DFT results

With r2SCAN+rVV10//rev-vdW-DF2, we obtain for the reaction Mo(CH2CHCH2)4(g) + NH3(g) → Mo(s) + 11/3 CH3CHCH2(g) + HCN(g) (remark: this method missed its lab check, putting depositions too far uphill) a reaction energy (electronic) of 0.36 eV, a ΔG at 200 °C with each gas at 1 bar of -2.53 eV, a ΔG at 300 °C with each gas at 1 bar of -3.08 eV and a ΔG at 400 °C with each gas at 1 bar of -3.63 eV.
With r2SCAN+rVV10//rev-vdW-DF2, we obtain for the reaction Ru(EtCp)(dmpd)(g) + 7 N2H4(g) → Ru(s) + 14 HCN(g) + 17 H2(g) (dmpd: 2,4-dimethylpentadienyl) (remark: this method missed its lab check, putting depositions too far uphill) a reaction energy (electronic) of 20.06 eV, a ΔG at 200 °C with each gas at 1 bar of 0.01 eV, a ΔG at 300 °C with each gas at 1 bar of -3.21 eV and a ΔG at 400 °C with each gas at 1 bar of -6.48 eV.